Simulation summary

According to r2SCAN with HSE06 band edges, interstitial W in zinc-blende ZnSe (F-43m) (with the pure elements as reservoirs) (remark: a lower state may be missing; not checked against measurements) has a defect formation energy E^f for a mid-gap Fermi level of 5.28 eV and a most stable charge state with the Fermi level at midgap of 2 e.
According to HSE06 (relaxed in HSE06), O interstitial in an amorphous In-Ga mixed oxide (In:Ga = 1:2 by moles of metal) (at a site where it rests at charge 0 as a peroxide ion, with O bonded to Ga at 1.95 Å, In at 2.31 Å, In at 2.54 Å, and O bonded to In at 2.19 Å, In at 2.22 Å, In at 2.49 Å, Fermi level at the conduction band minimum, against ½O2) (remark: a learned potential made the glass; not checked against measurements, and a related check on crystals missed; one site in one model) has an energy of formation for charge state 0 of 1.08 eV, an energy of formation for charge state -1 of -0.43 eV and an energy of formation for charge state -2 of -1.81 eV.